Simulation summary

Calculations on interstitial silicon near the interface of SiO<sub>2</sub> on Si<sub>3</sub>N<sub>4</sub> (6.6 Å from interface 2 on the amorphous Si<sub>3</sub>N<sub>4</sub> side, 4 N neighbours at q = +4, 1 H, 2 N and 1 Si neighbours at q = -2) with HISS (remark: one site in one model; its rebonding leaves an atom further out short of a bond; the defect moves or rebonds away from this site; not converged with the cell's size; the same calculation in HSE06 missed its lab check) yield a thermodynamic transition level ε(+2/0) relative to the valence band maximum of amorphous Si<sub>3</sub>N<sub>4</sub> of 2.48 eV.
With HISS, we obtain for interstitial H near the interface of amorphous Al2O3 on amorphous Si3N4 (4.0 Å into the amorphous Si3N4 from interface 2, bonded to 1 N at charge +1, bonded to 1 N at charge -1) (remark: one site in one model; the H stays a proton, with its electrons on the stack's own atoms; the same calculation in HSE06 missed its lab check) a thermodynamic transition level ε(+1/-1) relative to the valence band maximum of amorphous Si<sub>3</sub>N<sub>4</sub> of 3.47 eV.
Calculations on a Ga vacancy near the interface of Si3N4 on the polar faces of Al0.25Ga0.75N (3.9 Å into the Al0.25Ga0.75N from interface 2, the N face, (000-1), of Al0.25Ga0.75N against Si3N4, at a site bonded to 4 N) with HSE06 (remark: one site in one model; a metastable level; the defect moves or rebonds away from this site; this method missed its lab check) yield a thermodynamic transition level ε(+2/+1) relative to the valence band maximum of amorphous Si<sub>3</sub>N<sub>4</sub> of 0.39 eV and a depth of the (+2/+1) defect level below the conduction band edge of amorphous Si<sub>3</sub>N<sub>4</sub> of 4.05 eV.